monoclinic HfSnPt2Se8 (P2/m, #10), substitutional vanadium on the hafnium site, substituted fraction x = 1/4; HSE06+SOC (remark: doubtful: the moment doesn't fit the electron count, so bands are partly filled on this k-mesh); calculated largest energy gap near the Fermi level 0.451 eV; total spin magnetic moment of the cell 2.829 μ_B; largest atomic spin magnetic moment 1.918 μ_B; maximum absolute site-resolved orbital moment m_orb 0.041 μ_B
cubic lithium orthoniobate (I-43m, #217), substitutional aluminum on the niobium site (Al(Nb)), substituted fraction x = 1/4; TASK; total spin magnetic moment of the cell 2.001 μ_B; largest atomic spin magnetic moment 0.549 μ_B
orthorhombic LiLa2O3H (Immm, #71), (0 1 0) slab, d_slab = 3.7 Å; MACE-MPA-0 (machine-learned potential); specific surface energy 0.79 J/m2
Co2TeO3Cl2 (P21/m), sheet, 1 layer; r2SCAN+rVV10; largest atomic spin magnetic moment 2.593 μ_B
rhombohedral indium(III) telluride (R-3c, #167); HSE06; calculated VBM–CBM gap 0.00 eV; vs experiment: In2Te3 (α, F-43m): band gap = 1.2 eV (0 K)
SrLa3Au4 (P4/mmm), neutral Sr-on-La antisite (site 3 of 3), 32-atom cell, from the pure elements; HSE06 (remark: doubtful: it includes the strain energy of another functional's geometry); energy of formation 0.27 eV
tetragonal dichromium carbide (I4/mcm, #140); WC; N(E) within ~0.4 eV of E_F 0.885 states/eV per atom
rhombohedral niobium disulfide (R-3m, #166); rVV10; N(E) within ~0.4 eV of E_F 0.550 states/eV per atom
cubic Cr2FeAl (F-43m, #216); optB86b-vdW (remark: doubtful); N(E) within ~0.2 eV of E_F 0.767 states/eV per atom; Fermi velocity averaged over the Fermi surface 2.160 10⁵ m/s; spin polarization near the Fermi level -72.38 %; largest atomic spin magnetic moment 1.117 μ_B
tetragonal LaMn12 (I4/mmm, #139); PBEsol (remark: doubtful); N(E) within ~0.4 eV of E_F 1.373 states/eV per atom; spin polarization near the Fermi level -3.75 %; largest atomic spin magnetic moment 1.249 μ_B
tetragonal AuCuIn4 (P4/mmm, #123), (1 0 1) slab, d_slab = 14.8 Å; r2SCAN+D4; specific surface energy 0.86 J/m2
monoclinic yttrium niobate (P2/c, #13), neutral interstitial oxygen (O(i)), 24-atom cell, chemical potentials of the pure elements; WC (remark: doubtful: it includes the strain energy of another functional's geometry); energy of formation 1.11 eV